DFT results

Calculations on the 180° DW on (110) in tetragonal PbTiO3 (both lattice directions normal to the polar axis strained by -1%) with LDA on r2SCAN+rVV10 geometries (remark: not checked against measurements; may not be converged with the cell's length) yield a ΔE‡ for a one-step displacement of the whole domain wall, per wall area of 233.7 mJ/m². Calculations on the 180° DW on (100) in tetragonal BaTiO3 (both lattice directions normal to the polar axis strained by -1.5%) with HSE06 on r2SCAN+rVV10 geometries (remark: not checked against measurements; may not be converged with the cell's length) yield a ΔE‡ for a one-step displacement of the whole domain wall, per wall area of 104.9 mJ/m². With HSE06 on r2SCAN+rVV10 geometries, we obtain for the 180° domain wall parallel to (10-10) in SiC (wurtzite, P6_3mc) (zigzag inversion domain boundary of IDB* type, (0001) biaxial strain of -4%) (remark: not checked against measurements; the path didn't fully converge) a ΔE‡ for a one-step displacement of the whole domain wall, per wall area of 1273.2 mJ/m².